PBEsol predicts that Li₂SiWO₆ (space group R-3) (R-3 order with 100% unlike pairs) has a calculated band gap Eg of 2.79 eV. PBEsol+D3 gives Bi₂Sb₂SeTe₅ (space group Cm) (remark: doubtful: the gap is so narrow that the bands may be inverted) a mh* (harmonic average over directions) of 0.180 m_e. SCAN+rVV10 gives W2NbS5Te (space group P3m1) a ΔHf of -0.83 eV per atom. HSE06 gives Li₂MgCl₄ (space group Cmmm) a calculated band gap Eg of 7.32 eV. MACE-MPA-0 (machine-learned potential) gives B2 NiHf an aggregate compressional wave velocity VP of 4.010 km/s, an isotropic aggregate VS of 1.859 km/s and a Debye temperature from elastic constants of 246.3 K. DD-RSH-CAM gives Pb₂YSbO₆ (space group Fm-3m) a strong-absorption onset (α = 10 μm⁻¹) of 4.896 eV, a reflectance R at λ = 589 nm of 14.35 %, a refractive index at 589 nm of 2.219, a k (589 nm) of 0.000, a refractive index at 193 nm of 2.525 and a k (193 nm) of 1.669. r²SCAN gives AgCu (space group P4/mmm) (-0.75% uniaxial strain along [110]) a strain averaged over the two transverse directions of 0.293 %. r²SCAN gives LiScZr2O6 (space group R3) (remark: doubtful) a mh* (harmonic average over directions) of 3.017 m_e. r²SCAN predicts that Nb2RuIrO8 (space group Imm2) has a cell length a of 6.788 Å, a b of 6.796 Å, a c-axis lattice parameter of 5.883 Å, a calculated density of 7.429 g/cc, a mean nearest-neighbor separation of 1.969 Å and a shortest Nb–neighbor distance in the first coordination shell of 1.913 Å. r²SCAN predicts that Li3NbS2Se2 (space group Cmm2) (-1.6% biaxial strain in the (100) plane) has an energy difference ΔE with respect to the unstrained lattice of 1.329 meV/atom and a mean in-plane normal stress in the tension-positive convention of -0.345 GPa. MS2 predicts that Ag₂InAsS₄ (space group I-4) has an electron band mass of 0.55 m_e. rSCAN gives CuAl2-type iron digermanide a V/N of 14.3 Å³ per atom.